First-principles data

Cr3C (space group Pnma) by r2SCAN+rVV10 -> formation energy per atom 0.07 eV/atom